DFT results

monoclinic HfPu$_2$Cs$_2$Se$_6$ (space group C2/m) | r2SCAN+rVV10 | volume: 34.1 Å³/atom
monoclinic bismuth nickel oxide (space group P2$_1$/m) | r2SCAN+U | energy above hull: 33 meV/atom | density: 9.06 g/cm³ | formation energy with spin-orbit coupling: -1.086 eV/atom
orthorhombic barium bromate (space group Fdd2) | r2SCAN | electron density of states mass: 3.9 m_e | effective density of conduction states at 300 K: 1.9e+20 per cm³ | distance to the next conduction band: 0.00 eV | hole mass: 8.1 m_e | hole density of states mass: 11 m_e | effective density of valence states at 300 K: 8.7e+20 per cm³
orthorhombic YGeSb (space group Cmcm) | r2SCAN | states at the Fermi level per eV per atom of its element (Y 4d): 0.30 | states at the Fermi level per eV per atom of its element (Ge 4s): 0.009 | states at the Fermi level per eV per atom of its element (Ge 4p): 0.16 | states at the Fermi level per eV per atom of its element (Sb 5s): 0.049 | states at the Fermi level per eV per atom of its element (Sb 5p): 0.21
hexagonal AgLa$_3$GeSe$_7$ (space group P6$_3$) | r2SCAN + spin-orbit coupling | r2SCAN gap with the coupling: 1.61 eV
trigonal SnPuCsCl$_6$ (space group P312) | r2SCAN+U | mean Bader basin volume (Cs): 40.5 Å³ | mean Bader basin volume (Pu): 20.8 Å³ | mean Bader basin volume (Sn): 22.8 Å³ | mean Bader basin volume (Cl): 36.1 Å³
orthorhombic Al$_5$Au$_3$Sr$_2$ (space group Ibam) | r2SCAN | states at Fermi level with spin-orbit coupling: 0.40 per eV per atom
hexagonal SrAs (space group P-62m) | GW (G0W0 from r2SCAN) | computed least direct gap: 1.99 eV | quasiparticle weight at valence top: 0.77 | quasiparticle weight at conduction bottom: 0.77 | computed band gap with spin-orbit coupling: 1.11 eV | computed least direct gap with spin-orbit coupling: 1.93 eV
CsVCl14 (space group C2) | r2SCAN+rVV10 | hole mass (at 22° from [101]): 11 m_e
monoclinic lanthanum tetraphosphate (space group C2/c) | r2SCAN shifted to the HSE06 gap | refractive index at long wavelengths: 1.61 | electronic permittivity: 2.60 | refractive index at 589 nm: 1.62 | birefringence at long wavelengths: 0.028 | birefringence at 589 nm: 0.029 | Abbe number: 75
Ga2SnBi2 (space group I4/mmm) | r2SCAN+rVV10 | electrons per atom (filled shells, Ga 4s): 1.3 | band centre from the Fermi level (filled shells, Ga 4s): -5.53 eV | electrons per atom (filled shells, Ga 4p): 1.9 | band centre from the Fermi level (filled shells, Ga 4p): -3.84 eV | electrons per atom (filled shells, Sn 5s): 1.7 | band centre from the Fermi level (filled shells, Sn 5s): -6.61 eV
orthorhombic Al$_2$MnSc$_8$ (space group Immm) | r2SCAN | field gradient Vzz (Mn): -5.54 ×10²¹ V/m² | field gradient's asymmetry (Mn): 0.98 | quadrupole coupling size (Mn): 44.2 MHz | highest NQR line (Mn): 11.7 MHz | field gradient Vzz (Al): -0.86 ×10²¹ V/m² | field gradient's asymmetry (Al): 0.88
monoclinic Zn$_3$Tl$_2$Cl$_8$ (space group C2/m) | r2SCAN+rVV10 | computed least direct gap with spin-orbit coupling: 4.06 eV
orthorhombic IrSrSi$_2$ (space group Cmcm) | r2SCAN | electrons per atom (filled shells, Ir 5d): 8.3 | band centre from the Fermi level (filled shells, Ir 5d): -3.16 eV | electrons per atom (filled shells, Si 3p): 3.0 | band centre from the Fermi level (filled shells, Si 3p): -3.40 eV
rhombohedral Ti$_4$MnSe$_8$ (space group R-3m) | r2SCAN | net magnetic moment: 0.00 μB/atom
orthorhombic NiLa$_2$N$_3$ (space group Immm) | r2SCAN | volume: 14.7 Å³/atom
orthorhombic AuRhLaCa (space group Amm2) | r2SCAN | plasma frequency: 3.66 eV | rms Fermi velocity: 4.79 ×10⁵ m/s | resistivity times mean free path: 18.9 ×10⁻¹⁶ Ω m² | lowest plasma frequency: 3.43 eV | highest plasma frequency: 3.98 eV | resistivity times mean free path along best axis: 15.6 ×10⁻¹⁶ Ω m²
orthorhombic HPOF$_2$ (space group Pbca) | r2SCAN+rVV10 | electron density of states mass: 1.8 m_e | effective density of conduction states at 300 K: 6.1e+19 per cm³ | distance to the next conduction band: 0.00 eV | hole mass: 14 m_e | hole density of states mass: 24 m_e | effective density of valence states at 300 K: 3e+21 per cm³
Na5TbW4O16 (space group I41/a) | HSE06 (remark: 4f levels left out) | computed band gap: 6.20 eV
BaTiO3 (space group Amm2) | r2SCAN | density: 5.95 g/cm³; vs observed: BaTiO3 (P4mm): density 6 g/cm³ (300 K)
monoclinic TcSc$_2$Na$_2$O$_6$ (space group C2/m) | r2SCAN | hole mass (along b): 5.2 m_e | hole mass (along a): 8.8 m_e
CrTiN (space group P4/nmm) | r2SCAN | quadrupole coupling size (Ti): 3.89 MHz | highest NQR line (Ti): 0.834 MHz | field gradient Vzz (N): 0.13 ×10²¹ V/m² | field gradient's asymmetry (N): 0.00 | quadrupole coupling size (N): 0.066 MHz | highest NQR line (N): 0.049 MHz
C14H14N8NiO2 (space group P21/c) | r2SCAN+rVV10 | field gradient Vzz (Ni): -2.57 ×10²¹ V/m² | field gradient's asymmetry (Ni): 0.12 | quadrupole coupling size (Ni): 10.1 MHz | highest NQR line (Ni): 5.05 MHz | field gradient Vzz (O): -18.4 ×10²¹ V/m² | field gradient's asymmetry (O): 0.33
orthorhombic As$_3$P (space group Cmcm) | r2SCAN | volume: 20.9 Å³/atom
trigonal potassium yttrium double sulfate (space group P-3) | r2SCAN | mean Bader basin volume (K): 21.0 Å³ | mean Bader basin volume (Y): 12.6 Å³ | mean Bader basin volume (S): 3.5 Å³ | mean Bader basin volume (O): 17.7 Å³
orthorhombic Cr$_2$O$_2$BrF (space group Pmm2) | r2SCAN+U+rVV10 | energy above hull: 83 meV/atom | density: 4.61 g/cm³
hexagonal Ta$_4$ScS$_8$ (space group P6$_3$/mmc) | r2SCAN | electrons per atom (filled shells, Sc 3d): 1.6 | electrons per atom (filled shells, Ta 5d): 4.0 | electrons per atom (filled shells, S 3p): 4.5 | band centre from the Fermi level (filled shells, S 3p): -3.99 eV
orthorhombic PuCuCsS$_3$ (space group Cmcm) | r2SCAN+rVV10 | formation energy: -1.53 eV/atom
orthorhombic NiBaAs$_2$ (space group Fmm2) | r2SCAN | permittivity at 633 nm (ε1): 2.3 | permittivity at 633 nm (ε2): 8.5
VWMo (space group I4mm) | r2SCAN (remark: metallic, and in good metals electrons carry most of the heat) | electronic thermal conductivity by Wiedemann Franz at 300 K: 180 W/(m K) | bulk over shear modulus: 2.31 | longitudinal sound speed: 5.82 km/s | transverse sound speed: 3.05 km/s | mean sound speed: 3.42 km/s | Debye temperature: 414 K | minimum lattice thermal conductivity: 1.1 W/(m K)
Ir2InSi2 (space group I4/mmm) | r2SCAN | absorption of a small sphere in water (400 to 700 nm): 15 μm²/μm³ | absorption of a small sphere in water (700 to 1350 nm): 6.9 μm²/μm³
monoclinic SnGa$_4$Zn$_2$ (space group C2/m) | r2SCAN | states at Fermi level with spin-orbit coupling: 0.30 per eV per atom